DFT-HSE06 gives Al-site Rh (Rh(Al)) in ordered In0.25Al0.75As [#215] (alloy with ordered site occupancies) (remark: less sure for a partly filled d or f shell) a (+1/0) defect level above the top of the valence band of 0.49 eV, a donor ionization energy (+1/0) of 1.66 eV, an acceptor ionization energy (0/-1) of 1.10 eV, a (0/-1) defect level below the bottom of the conduction band of 1.05 eV, a (-1/-2) defect level above the top of the valence band of 1.78 eV and a (-1/-2) defect level below the bottom of the conduction band of 0.37 eV.
DD-r2SCAN gives F on O's site next to Mg on Si's site in α-quartz SiO2 [P3221] (in its lowest form at each charge) (remark: its two charges lie on unlike sites or axes; not checked against measurements) an acceptor ionization energy (0/-1) of 3.77 eV, a d(E_T − E_V)/dp, 0/-1 level of 17 meV/GPa and a ∂(E_CBM − ε(0/-1))/∂P of 112 meV/GPa.
DFT-HSE06 predicts that Sc on Al's site next to interstitial N in wurtzite AlN [P63mc] (in its lowest form at each charge) (remark: not checked against measurements) has a (+1/0) defect level above the top of the valence band of 1.74 eV, a d(E_T − E_V)/dp, +1/0 level of -9 meV/GPa and a ∂(E_CBM − ε(+1/0))/∂P of 53 meV/GPa.
DFT-HSE06 gives H at an interstitial site (H(i)) in ordered In0.5Al0.5P [#115] (remark: a lower state may be missing) a (+1/-1) defect level above the top of the valence band of 1.26 eV and a (+1/-1) defect level below the bottom of the conduction band of 1.01 eV.
HISS gives O-site C (C(O)) in bixbyite In2O3 (spin-polarized, total moment 1 μB at charge state +5 and 0 μB at charge state +4, not the lowest-energy structure but a metastable one at charge state +4) (remark: it has rearranged away from the named sites; one charge is never the lowest (negative U); the same atoms are lower as another defect; an unsure charge correction; this method missed its lab check) a (+5/+4) defect level above the top of the valence band of 2.06 eV and a (+5/+4) defect level below the bottom of the conduction band of 1.49 eV.
r2SCAN with HSE06 band edges predicts that Hf-site Fe (Fe(Hf)) in HfO2 [#29] (remark: less sure for a partly filled d or f shell; a charge may not be stable; the host's gap may be too narrow; this method missed its lab check) has a (-3/-4) defect level above the top of the valence band of 5.57 eV and a (-3/-4) defect level below the bottom of the conduction band of 0.51 eV.
HISS gives Ti-site Ir (Ir(Ti)) in rutile TiO2 (total magnetic moment 2 μB for q = +1 and 1 μB for q = 0) (remark: depends on the cell's size; this method missed its lab check) a (+1/0) defect level above the top of the valence band of 1.87 eV and a donor ionization energy (+1/0) of 2.29 eV.
HISS predicts that the Se-H pair (Se(As)–H(i)) in zinc-blende GaAs (spin-polarized, total moment 0 μB at charge state +2 and 1 μB at charge state +1, not the lowest-energy structure but a metastable one at charge state +1) (remark: one charge is never the lowest (negative U); the pair isn't bound at some charges; this method missed its lab check) has a (+2/+1) defect level above the top of the valence band of 1.15 eV and a (+2/+1) defect level below the bottom of the conduction band of 0.57 eV.
DFT-HSE06 gives Zn-site Ta (Ta(Zn)) in ordered Mg0.125Zn0.875Se [#216] (chemically ordered alloy, 4b site, 4 Se neighbors, mean bond length 2.47 Å) (remark: spin-orbit coupling matters here, and is left out; less sure for a partly filled d or f shell; the host's gap may be too narrow) a (+3/+2) defect level above the top of the valence band of 0.43 eV, a (+3/+2) defect level below the bottom of the conduction band of 2.07 eV, a (+2/+1) defect level above the top of the valence band of 0.91 eV and a (+2/+1) defect level below the bottom of the conduction band of 1.59 eV.
DD-RSH-CAM predicts that Ga-site Rh (Rh(Ga)) in ordered Ga0.25Al0.75P [#215] (alloy with ordered site occupancies) (remark: less sure for a partly filled d or f shell) has a (+1/0) defect level above the top of the valence band of 0.80 eV, a donor ionization energy (+1/0) of 1.67 eV, an acceptor ionization energy (0/-1) of 1.14 eV and a (0/-1) defect level below the bottom of the conduction band of 1.32 eV.
G₀W₀@r2SCAN + r2SCAN relaxation energies gives Rh on B's site in zinc-blende BP [F-43m] (remark: less sure for a partly filled d or f shell; a charge may not be stable; not converged with the cell's size; not checked against measurements) an acceptor ionization energy (0/-1) of 1.87 eV.
HISS predicts that the Mg-vacancy pair (Mg(Hf)–V(O)) in ordered Hf0.5Zr0.5O2 [#7] (2Hf+1Zr-coordinated O site (mean 2.11 Å), net spin polarization 0 μB in the 0 charge state and 1 μB in the -1 charge state) (remark: this method missed its lab check) has an acceptor ionization energy (0/-1) of 5.10 eV and a (0/-1) defect level below the bottom of the conduction band of 1.39 eV.
DD-r2SCAN predicts that the Pt-Li pair (Pt(Si)–Li(i)) in diamond cubic Si [#227] (most stable geometry for each charge state) (remark: the spin is unsure) has an acceptor ionization energy (0/-1) of 0.87 eV, a d(E_T − E_V)/dp, 0/-1 level of 3 meV/GPa and a ∂(E_CBM − ε(0/-1))/∂P of -20 meV/GPa.
DD-RSH-CAM gives Ca on Si's site in Si2CN4 [Aea2] (remark: the carriers may be the host's own; a charge may not be stable) a (+4/+1) defect level above the top of the valence band of 1.27 eV and a (+4/+1) defect level below the bottom of the conduction band of 6.19 eV.
DFT-HSE06 predicts that Ga-site Ag (Ag(Ga)) in zinc-blende GaP [#216] (total magnetic moment 2 μB for q = 0 and 1 μB for q = -1) (remark: the spin is unsure) has an acceptor ionization energy (0/-1) of 0.46 eV and a (0/-1) defect level below the bottom of the conduction band of 1.80 eV.
HSEsol gives the Al-H pair (Al(Si)–H(i)) in hafnon (HfSiO4) (most stable geometry for each charge state) (remark: the pair may not be bound; not checked against measurements) a (0/-2) defect level above the top of the valence band of 5.37 eV, a d(E_T − E_V)/dp, 0/-2 level of 10 meV/GPa and a ∂(E_CBM − ε(0/-2))/∂P of 12 meV/GPa.
DD-r2SCAN predicts that Al-site Be (Be(Al)) in corundum (Al2O3) (total magnetic moment 1 μB for q = 0 and 0 μB for q = -1) has an acceptor ionization energy (0/-1) of 2.26 eV and a (0/-1) defect level below the bottom of the conduction band of 7.88 eV.
r2SCAN with HSE06 band edges gives Mn on Si's site in ZrSiO4 [I41/amd] (remark: less sure for a partly filled d or f shell; the host's gap may be too narrow; this method missed its lab check) a (-1/-2) defect level above the top of the valence band of 4.60 eV and a (-1/-2) defect level below the bottom of the conduction band of 1.85 eV.
DD-RSH-CAM gives Sb-site Na (Na(Sb)) in stibnite Sb2S3 [#62] (Wyckoff 4c, CN = 6 (S), d_avg = 2.84 Å) a (+2/0) defect level above the top of the valence band of 0.34 eV and a (+2/0) defect level below the bottom of the conduction band of 1.47 eV.
PBEsol on r2SCAN geometries gives amorphous La2O3 with one added Co atom (mean over the most stable site of each cell) (remark: not checked against measurements; a learned potential made the glass; this method may prefer other sites) a (+2/+1) defect level above the top of the valence band of 1.16 eV.
r2SCAN with HSE06 band edges gives F at an interstitial site (F(i)) in zinc-blende ZnS (remark: a lower state may be missing; the host's gap may be too narrow) a (+1/-1) defect level above the top of the valence band of 0.54 eV and a (+1/-1) defect level below the bottom of the conduction band of 2.84 eV.
DFT-HSE06 predicts that Se on S's site in free-standing monolayer SnS (puckered) (remark: the defect holds the carrier little better than the perfect sheet does; an unsure charge correction; such values missed their lab check) has a (0/-2) defect level above the top of the valence band of 2.46 eV, a (0/-2) defect level below the bottom of the conduction band of -0.23 eV, an absolute (0/-2) transition level (vacuum level = 0) of -2.75 eV, a (+2/0) defect level above the top of the valence band of -0.03 eV, a (+2/0) defect level below the bottom of the conduction band of 2.27 eV and an absolute (+2/0) transition level (vacuum level = 0) of -5.25 eV.
HISS predicts that Ru on Cd's site in zinc-blende CdTe [F-43m] (net spin 4 μB at charge 0 and 3 μB at charge -1) (remark: this method missed its lab check) has an acceptor ionization energy (0/-1) of 1.32 eV and a (0/-1) defect level below the bottom of the conduction band of 0.53 eV.
r2SCAN+rVV10 predicts that Al interstitial impurity inside a free-standing trigonal-prismatic (2H) WS2 monolayer (remark: the same atoms are lower as another defect; such values missed their lab check) has an acceptor ionization energy (0/-1) of 1.41 eV, a (0/-1) defect level below the bottom of the conduction band of 0.56 eV and an absolute (0/-1) transition level (vacuum level = 0) of -4.54 eV.
DFT-r2SCAN gives the Mn-O pair (Mn(Ga)–O(N)) in wurtzite GaN (most stable geometry for each charge state) (remark: the pair may not be bound; not checked against measurements) a (+2/+1) defect level above the top of the valence band of 0.21 eV, a d(E_T − E_V)/dp, +2/+1 level of 1 meV/GPa and a ∂(E_CBM − ε(+2/+1))/∂P of 35 meV/GPa.
r2SCAN+rVV10 on r2SCAN geometries predicts that an extra Sn atom in amorphous ZrO2 (mean over cells' lowest sites) (remark: not checked against measurements; a learned potential made the glass) has a (+4/+2) defect level above the top of the valence band of 2.23 eV and a (+2/0) defect level above the top of the valence band of 3.35 eV.
DD-RSH-CAM predicts that S-site As (As(S)) in ordered GeSe0.25S0.75 [#2] (alloy with ordered site occupancy, 2i crystallographic site with 3 adjacent germanium atoms, 2.44 Å away on average) (remark: may be too deep; a charge may not be stable; this method missed its lab check) has a (+1/0) defect level above the top of the valence band of 0.10 eV, a donor ionization energy (+1/0) of 1.47 eV, an acceptor ionization energy (0/-1) of 0.27 eV and a (0/-1) defect level below the bottom of the conduction band of 1.31 eV.
G₀W₀@r2SCAN + r2SCAN relaxation energies gives Pt at an interstitial site (Pt(i)) in ordered Ga0.75Al0.25P [#215] (alloy with ordered site occupancies) (remark: a lower state may be missing; spin-orbit coupling matters here, and is left out; less sure for a partly filled d or f shell; not converged with the cell's size; not checked against measurements) a (+1/0) defect level above the top of the valence band of 0.60 eV.
DFT-HSE06 predicts that the Si-Si pair (Si(B)–Si(B)) in cubic BAs [#216] (most stable geometry for each charge state) (remark: the pair may not be bound; not checked against measurements) has a (+2/+1) defect level above the top of the valence band of 1.43 eV, a d(E_T − E_V)/dp, +2/+1 level of -9 meV/GPa and a ∂(E_CBM − ε(+2/+1))/∂P of 2 meV/GPa.
DD-r2SCAN predicts that the Li-Li pair (Li(Zn)–Li(Zn)) in InGaZnO4 [#10] (ordered-cation model, N↑ − N↓ equivalent to 0 μB at q = 0 and 1 μB at q = -1, q = -1 not in its lowest-energy configuration but a metastable one) has an acceptor ionization energy (0/-1) of 1.16 eV and a (0/-1) defect level below the bottom of the conduction band of 2.93 eV.
dielectric-dependent range-separated hybrid r2SCAN predicts that Ta substituting for Mo next to O substituting for S in free-standing single-layer 2H-MoS2 (remark: a charge is only barely stable; such values missed their lab check) has a (+1/0) defect level above the top of the valence band of 0.12 eV, a donor ionization energy (+1/0) of 2.64 eV and an absolute (+1/0) transition level (vacuum level = 0) of -6.54 eV.
DD-r2SCAN gives the Al-B pair (Al(Si)–B(C)) in 4H-SiC (most stable geometry for each charge state) (remark: its two charges lie on unlike sites or axes; not checked against measurements) a (+4/0) defect level above the top of the valence band of 0.18 eV, a d(E_T − E_V)/dp, +4/0 level of 12 meV/GPa and a ∂(E_CBM − ε(+4/0))/∂P of -9 meV/GPa.